Simulation summary

the (110) Ag2InBSe4 surface (I-4) (top layer Se, then AgIn, from the bulk band edges) was studied in r2SCAN meta-GGA, where its E_vac − E_CBM equals 4.58 eV.

the (010) Dy3InS6 surface (Pnnm) (top layer Dy, then S and S, from the bulk band edges) was studied in HSE06 hybrid DFT (remark: 4f levels left out), where its E_vac − E_CBM equals 3.62 eV.

the (001) Ho(TeO3)Cl surface (Pnma) (top layer Cl, then O, from the bulk band edges) was studied in r2SCAN meta-GGA (remark: 4f levels left out), where its E_vac − E_CBM equals 2.79 eV.

Within HSE06 hybrid DFT, the (10-1) surface of CsLa(SO4)2 (P21/c) (ending in Cs (out of CsLaO) over O, O, O, S, LaO (out of CsLaO) and 2 O, from the bulk band edges) is found to have an E_vac − E_CBM of -0.28 eV.

Within r2SCAN+U, the (100) BaVOF4 surface (Fdd2) (top layer OF (out of OF3), then 2 F (out of OF3) and Ba2V2F2, from the bulk band edges) is found to have an E_vac − E_CBM of 3.93 eV.

the (311) DyPtSb surface (F-43m) (top layer half a layer of Pt, then Dy, from the bulk band edges) was studied in r2SCAN meta-GGA (remark: 4f levels left out), where its E_vac − E_CBM equals 2.43 eV.

the (110) Be2PN3 surface (Cmc21) (top layer BePN2, then BeN, from the bulk band edges) was studied in r2SCAN meta-GGA, where its E_vac − E_CBM equals 1.47 eV.

The (01-11) surface of GeSiO4 (P3121) (ending in half a plane of GeO2 over GeO2 and Si, from the bulk band edges) was studied in HSE06 hybrid DFT, where its E_vac − E_CBM equals 3.01 eV.

Within HSE06 hybrid DFT, the (001) Sr3Al2O6 surface (I4/mmm) (top layer O, then Sr, from the bulk band edges) is found to have an E_vac − E_CBM of 0.77 eV.

Within r2SCAN meta-GGA, the (100) surface of ErVO4 (I41/amd) (ending in O over ErVO2, from the bulk band edges) (remark: 4f levels left out) is found to have an E_vac − E_CBM of 4.71 eV.

Within HSE06 hybrid DFT, the (001) surface of Ge7Si25 (P1) (ending in Ge2Si2 over 4 Si, from the bulk band edges) is found to have an E_vac − E_CBM of 3.97 eV.

the (001) ZnIn2SnSb4 surface (I-42m) (top layer half a layer of Sb, then ZnSn, from the bulk band edges) was studied in HSE06 hybrid DFT, where its E_vac − E_CBM equals 4.52 eV.